[WC] BaMgSnAs2 [#36], (100) surface plane, film 4.5 angstroms in thickness: ionization potential = 3.27 eV
[rev-vdW-DF2] Sr4Pt2Cu6PbAs7 [Cm], far pair (remark: doubtful: it includes the strain energy of another functional's geometry): interaction energy of the pair (negative for attraction) = -0.228 eV
[HSE03] ScPt2Zn [#139], neutral vacancy on the Zn sublattice, 32 atoms/cell: density of states within about 0.4 eV of the Fermi level = 0.261 states/eV per atom
[HSE06] MgCu2SiSSe3 [#8], (010) surface plane, film 7.9 angstroms in thickness: calculated smallest direct gap = 2.756 eV
[r2SCAN+rVV10] ZrNi8Zn3 [#156], neutral Zr on the Ni site (site 2 of 4), 36-atom supercell, referenced to the pure elements: formation energy = -0.58 eV
[HSE06] Hf5TiN6 [#155], Zr substitutional on Hf (site 1 of 2), site fraction 1/20: density of states within about 0.4 eV of the Fermi level = 0.217 states/eV per atom
[r2SCAN+D3(BJ)] AlSBr [#12], neutral S on the Br site, 36 atoms/cell: largest spin moment on one atom = 0.325 μB
[r2SCAN-L] Pd9AgBi2 [P4/mmm], neutral Pd-on-Bi antisite, 24-atom cell: density of states within about 0.4 eV of the Fermi level = 0.865 states/eV per atom
[MACE-MPA-0 (machine-learned potential)] La2ZnIn [#123], neutral vacancy on the In sublattice, 32-atom supercell, referenced to the pure elements: formation energy = 1.63 eV
[r2SCAN] Cs3CdCl5 [#140], neutral Cs self-interstitial, 36-atom supercell, referenced to the pure elements: formation energy = 0.36 eV
[HSE06] Sc5Ir4In [#123], (110) surface plane, film 8.8 angstroms in thickness: work function = 4.03 eV
[PBEsol] NbMn2 [P63/mmc], (10-10) surface, 4.1 Å film: mean distance to the nearest neighbour = 2.420 Å, distance between the film's outermost nuclei = 2.936 Å, shortest distance between two atoms = 2.294 Å
[HSE06] TaIrSi [#62], Sb substitutional on Si, site fraction 1/8: density of states within about 0.4 eV of the Fermi level = 0.216 states/eV per atom
[MACE-MPA-0 (machine-learned potential)] Au3Cu [#139], (100) surface plane, film 9.9 angstroms in thickness: surface energy = 0.93 J/m²
[TASK] Ga2Al3PSb3As [#5] (remark: doubtful): mean electron effective mass = 0.21 electron masses
[r2SCAN] W2Mo5C7 [#187]: formation energy = -0.22 eV per atom
[LAK] CrSi2 [Fddd] (remark: doubtful: the gap is so narrow that the bands may be inverted): mean electron effective mass = 0.48 electron masses [experiment: CrSi2 (C40, P6222): electron mass 7 m_e (density-of-states, approximate)]
[r2SCAN+rVV10] TaHf2S4Se2 [#8]: density of states within about 0.4 eV of the Fermi level = 0.441 states/eV per atom
[HSE06] SrCaPtAl [#160], (11-20) surface plane, film 12.9 angstroms in thickness (remark: doubtful: it includes the strain energy of another functional's geometry): surface energy = 0.73 J/m²
[PBEsol] ReCr5 [#2]: density of states within about 0.4 eV of the Fermi level = 0.971 states/eV per atom, shear modulus (Hill average) = 139.3 GPa, Young's modulus (Hill average) = 362.0 GPa, Poisson's ratio (Hill average) = 0.299, longitudinal speed of sound in a polycrystal = 6.810 km/s, transverse speed of sound in a polycrystal = 3.647 km/s
[r2SCAN] CaFeCoC2 [#119]: lattice constant a = 3.398 Å, lattice constant c = 9.961 Å
[PET-OMat-S (machine-learned potential)] MgF2 [Pbcn], Bi substituting for Mg, 1 in 8: substitution energy = 6.59 eV
[r2SCAN] ordered TiTa0.5Nb1.5 [#2], (010) surface plane, film 16.0 angstroms in thickness: density of states within about 0.2 eV of the Fermi level = 1.343 states/eV per atom
[r2SCAN] Pd3Au4Cu [#12], (010) surface plane, film 6.0 angstroms in thickness (remark: doubtful): density of states within about 0.2 eV of the Fermi level = 0.648 states/eV per atom